{"formula": "the gas-phase dissociative ionization e⁻ + CH3CHFCH3 → CH3CHFCH2⁺ (rearranged) + H + 2 e⁻", "case": "parent molecule: 2-fluoropropane", "xc": "ωB97M-V//ωB97X-D3(BJ)", "thermochemical onset at 0 K [eV]": 11.09}
{"formula": "amorphous indium gallium zinc oxide with an atomic ratio of In:Ga:Zn = 5:1:6", "case": "Zn atom (bonded to 5 O at 1.98 to 2.45 Å), defect-free, melt-quenched sample 4", "xc": "HSE06 on r²SCAN geometries", "remark": "such values missed their lab check; a learned potential made the glass; the sign means little, as η is near 1", "⁶⁷Zn C_Q [MHz]": -23.2}
{"formula": "AlI₃ on the Al/Rh-terminated (110) surface of RhAl", "xc": "RPBE//rev-vdW-DF2", "remark": "the same calculation in rev-vdW-DF2 missed its lab check; some starts fell apart, so it may be short-lived", "surface binding energy of the adsorbate, Eb (negative if bound) [eV]": -1.58, "formation energy E_f with respect to solid aluminum and gaseous HI and H₂ [eV]": -4.26}
{"formula": "bare W(110)", "case": "reaction SiH(NMe2)3 → SiH(NMe2)2* + NMe2* (SiH(NMe2)3 = tris(dimethylamino)silane), 1.13 nm² cell", "xc": "RPBE//r²SCAN+rVV10", "remark": "r2SCAN+rVV10 missed its lab check on barriers", "activation energy from the adsorbed state [eV]": 0.16, "TS energy relative to separated reactants [eV]": 0.86}
{"formula": "gas-phase ion-pair formation e⁻ + WO2Me2 → WO2Me⁻ + CH3⁺ + e⁻", "xc": "PBE0-D3(BJ)//ωB97X-D3(BJ)", "remark": "not checked against measurements", "thermochemical onset at 0 K [eV]": 11.72}
{"formula": "RuAl", "sg": "Pm-3m", "case": "(401) surface, unreconstructed, vicinal to Al-ended (100), second lowest-energy edge termination in PBEsol at midway chemical potentials, whose least coordinated atom is Al with 8 neighbours, with 0.5 fewer Al atoms per period than the crystal and its terraces would have", "xc": "GGA-PBEsol", "remark": "not checked against measurements", "workfunction [eV]": 3.87}
{"formula": "beta-brass (CuZn)", "xc": "GGA-PBEsol", "remark": "not checked against measurements", "total Fermi surface area, summed over both spins [Å⁻²]": 43.3, "mean Fermi velocity vF [×10⁵ m/s]": 13.6, "N(EF) [states/(eV atom)]": 0.244}
{"formula": "pristine AlN (10-10) facet", "case": "surface Al atom (bonded to 3 N, and to C of the adsorbate; 0.1 Å below the adsorbate-free surface's top heavy atom) beside intact adsorbed MgCp2, at a coverage of 1.08/nm²", "xc": "PBEsol ΔSCF on r²SCAN+rVV10 geometries", "remark": "its lab check passed, but had no case like this; partly dissociated, with a bond stretched by over 18%", "Al 2p3/2 BE shift from the substrate signal [eV]": 0.78}
{"formula": "β-Si₃N₄", "case": "Cr_Si, q = +1, S = 1/2, approximate Cs symmetry", "xc": "HSE", "integrated spin density summed over all Cr sites [electrons]": 1.18, "integrated spin density summed over all N sites [electrons]": -0.22, "integrated spin density summed over all Si sites [electrons]": 0.04}
{"formula": "SiC", "sg": "P6₃mc, no. 186", "case": "recoil event initiated on the silicon sublattice, 4H polytype, PKA on one of the inequivalent sites with 4 C nearest neighbors, 192-atom supercell at 0 K, recoil along [-0.2 -0.8 1 0.35], 54° from the direction to a bonded neighbor, impact parameter 0.7 Å with the Si atom 4.3 Å ahead, single trajectory at a PKA energy of 67.5 eV", "xc": "r²SCAN molecular dynamics", "number of surviving C vacancies": 1, "number of surviving Si vacancies": 0.00, "number of displaced atoms remaining (interstitial, off-site or antisite)": 2, "number of same-species replacements": 1, "final PKA displacement [angstrom]": 4.0}
{"formula": "low-density a-InGaZnO₄ (ρ = 4.75 g/cm³)", "case": "O atom (bonded to 2 In and 1 Ga; 2.95 Å from the defect) at interstitial H (charge +1; as a hydroxyl; nearest metals In at 2.5 Å, In at 2.5 Å, Zn at 2.6 Å, In at 2.7 Å and In at 2.7 Å)", "xc": "LAK on r²SCAN geometries", "remark": "such values missed their lab check; a learned potential made the glass", "C_Q (e²qQ/h) of ¹⁷O [MHz]": 4.33}
{"formula": "polar Pca2₁ phase of ZrO₂ with 6.25 cat.% Ga and F on 3.12% of anion sites", "case": "zero stress, one Zr₃₀Ga₂O₆₂F₂ SQS supercell, coherent switching path through the t-phase", "xc": "LDA", "remark": "the same calculation in r2SCAN+rVV10 missed its lab check; real films switch at far lower fields", "theoretical intrinsic coercivity from the steepest slope of the polarization-reversal path, forward [MV/cm]": 9.2, "backward-switching intrinsic Ec, from the steepest gradient of the energy–polarization path [MV/cm]": 6.8}
{"formula": "gaseous RuOF", "case": "name: fluorooxoruthenium", "xc": "ωB97X-D3(BJ)", "remark": "a ground state's spin is unsure", "ruthenium–oxygen distance [angstrom]": 1.609, "ruthenium–fluorine distance [angstrom]": 1.838, "θ_F-Ru-O [°]": 159}
{"formula": "reaction (Cp)* → CHCHCHCHCH* on Si-terminated NbSi2(10-12)", "xc": "r²SCAN+rVV10//rev-vdW-DF2", "remark": "not checked against measurements", "energy of reaction with all species adsorbed separately [eV]": -0.26}
{"formula": "elementary step MoO₂Cl₂* + * → MoOCl₂* + O* on Mo(321)", "xc": "harmonic transition-state theory on RPBE//rev-vdW-DF2", "remark": "it probably has a faster way to split", "log10 of the forward rate constant in s⁻¹ at 200 °C": 10.1, "log10 of the forward rate constant in s⁻¹ at 300 °C": 10.6, "log10 of the forward rate constant in s⁻¹ at 400 °C": 11.0, "log10 kb (s⁻¹ per site, unit coverages) at 300 °C": 7.0, "common logarithm of the reaction probability per molecule striking the surface from the gas at 300 °C": 0.0}
{"formula": "amorphous indium gallium zinc oxide with an atomic ratio of In:Ga:Zn = 3:1:2", "case": "O atom (neighbours Zn at 1.89 Å (which has 4 O), Zn at 1.92 Å (4 O), In at 2.04 Å (5 O)), pristine, quenched model 1, 1 eV broadening, energies calibrated against the measured ZnO peak", "xc": "r²SCAN with half a core hole", "remark": "such values missed their lab check; a learned potential made the glass", "leading-edge position of the O K-edge XAS at σ_abs = 0.25 Mb [eV]": 531.11, "spectral centroid Ec of the oxygen K-edge absorption in the range 528 to 548 eV [eV]": 538.90, "position of the 1st of 3 absorption peaks at the O K edge [eV]": 534.9, "energy of the 2nd of 3 peaks in the O K-edge XANES [eV]": 537.1, "energy of the 3rd of 3 peaks in the O K-edge XAS spectrum [eV]": 544.0}
{"formula": "surface-bound cyclo-C(CH₃)CH₂CH₂CHCH on Si-terminated, (210)-oriented HfSi (unit cell with b < c < a)", "xc": "optB88-vdW//rev-vdW-DF2", "remark": "the same calculation in rev-vdW-DF2 missed its lab check", "formation energy with CH₄(g) and H₂(g) as reference states [eV]": 4.95}
{"formula": "CCHCHCHC(ads) → CHCHCHC(ads) + C(ads) on Ir(111)", "xc": "harmonic transition-state theory on rev-vdW-DF2", "remark": "this method missed its lab check on barriers", "log10 of the forward rate constant in s⁻¹ at 200 °C": -4.9, "log10 of the forward rate constant in s⁻¹ at 300 °C": -1.9, "log10 of the forward rate constant in s⁻¹ at 400 °C": 0.2, "log10 kb (s⁻¹ per site, unit coverages) at 300 °C": 3.6}
{"formula": "a Ge dangling bond (backed by two Ge and one O) near the interface of GeO2 on Ge(001)", "case": "0.9 Å into the Ge from interface 1, total charge +1, reaction: Ge-H + H on an anion → bare Ge + H2", "xc": "HISS", "remark": "one path at one site in one model; not checked against measurements", "energy of the transition state relative to the final state [eV]": 0.17}
{"formula": "gaseous PO2(OH)", "case": "name: hydroxodioxophosphorus", "xc": "ωB97M-V//ωB97X-D3(BJ)", "E(cation//cation) − E(cation//neutral) [eV]": -0.49, "negative-ion energy change on relaxing from the neutral's geometry [eV]": -1.04}
{"formula": "annealed O adlayer on MnP-type PtSi(010), randomly deposited, areal density 8.2 atoms/nm²", "case": "average of 2 samples, 134 Å² surface supercell", "xc": "r²SCAN", "remark": "not checked against measurements", "k∥-conserving fraction of electron reflection": 0.52, "interband share of electron reflection": 0.45}
{"formula": "AlN (wurtzite), Mg content 16.7% and Ta content 8.33% of cation sites", "case": "(0001) monodomain film, in-plane biaxial strain -3%, a single quasi-random Al₃₆Mg₈Ta₄N₄₈ configuration", "xc": "r²SCAN+rVV10", "clamped-ion piezoelectric stress constant e33 [C/m2]": -0.61, "e33, ionic part [C/m2]": 1.75, "clamped-ion C33 [GPa]": 485}
{"formula": "isolated indium adatom on an unsupported 2H-MoSe₂ monolayer", "xc": "HSE", "remark": "the defect holds the carrier little better than the perfect sheet does; such values missed their lab check", "(0/1−) thermodynamic transition level above the valence band edge [eV]": 2.24, "(0/1−) thermodynamic transition level below the conduction band edge [eV]": -0.26, "position of the 0/-1 defect transition level relative to E_vac [eV]": -3.49}
{"formula": "unsupported 8-cation-layer HfO₂ (110) slab cleaved from the monoclinic P21/c phase", "case": "under -3% biaxial strain, clean surfaces", "xc": "r²SCAN+rVV10", "remark": "not checked against measurements", "surface energy γ (mean of both faces, relative to the equally strained crystal) [J m⁻²]": 2.08, "excess energy over the strain-free bulk monoclinic polymorph (P21/c) [meV per cation]": 652.0, "E_bulk(parent crystal, same strain) − E_bulk(monoclinic P21/c, unstrained) [meV per cation]": 72.4, "magnitude of the vacuum-level offset between the two faces [eV]": 0.00}